GGA-PBEsol gives ZrHgS₂ [C2/c] a mean atomic volume of 24.7 A^3/atom.
SevenNet-0 (machine-learned potential) gives MnCo₄In₃ [C2/m] a mean atomic volume of 14.4 A^3/atom.
SevenNet-l3i5+D3(BJ) (machine-learned potential) gives Cs₆AgAuO₂ [P-6m2] a mean atomic volume of 37.2 A^3/atom.
GGA-PBEsol gives Ti6Ag3Au5 [Amm2] a mean atomic volume of 16.4 A^3/atom.
HSE06+D3 predicts that Na₂PdCl₆ [R-3] has a mean atomic volume of 23.7 A^3/atom.
PET-MAD-S 1.6 (machine-learned potential) gives Y₂Pd₆B [R-3m] (remark: doubtful) a mean atomic volume of 16.2 A^3/atom.
PET-OMat-S (machine-learned potential) gives V₄CrIr₅ [P4/mmm] a mean atomic volume of 13.8 A^3/atom.
GGA-PBEsol predicts that GeSb₃ [R-3m] has a mean atomic volume of 27.3 A^3/atom.
r²SCAN gives V₄AuAlB₂ [Amm2] a mean atomic volume of 12.6 A^3/atom.
GGA-PBEsol gives Ge₅As [C2/m] a mean atomic volume of 19.1 A^3/atom.
r²SCAN predicts that MnFe₂MgN [P4/mmm] has a mean atomic volume of 12.1 A^3/atom.
r2SCAN+D3(BJ) predicts that SbGaSe₂Te [Pm] has a mean atomic volume of 28.1 A^3/atom.
MACE-MPA-0 (machine-learned potential) gives Zr2TaWSi2 [Pmn21] a mean atomic volume of 17.4 A^3/atom.
HSE gives P₄N₆O [Pnnm] a mean atomic volume of 13.0 A^3/atom.
MACE-MPA-0 (machine-learned potential) gives TeSO₄ [Ima2] a mean atomic volume of 16.0 A^3/atom.
PET-MAD-S 1.6 (machine-learned potential) predicts that Sr₂PAt [R-3m] has a mean atomic volume of 36.8 A^3/atom.
GGA-PBEsol predicts that Zn₂Ga₂N₂SO [Pm] has a mean atomic volume of 13.3 A^3/atom.
r²SCAN gives BaV2O6 [P21/c] a mean atomic volume of 13.3 A^3/atom.
LDA gives K₄Mg₄As₂BiSb [I4mm] a mean atomic volume of 28.1 A^3/atom.
r²SCAN gives Sc₃Se [I-4] a mean atomic volume of 21.2 A^3/atom.
r2SCAN+D3(BJ) gives Sn₂Se₃ [R-3m] a mean atomic volume of 26.0 A^3/atom.
revPBE0 predicts that K₂AcBiTe₄ [P2/m] has a mean atomic volume of 40.5 A^3/atom.
r²SCAN predicts that wurtzite-stannite Ag₂ZnSiS₄ has a mean atomic volume of 20.7 A^3/atom.
r²SCAN predicts that Ag₂ZnGeSe₄ [C2] has a mean atomic volume of 24.8 A^3/atom.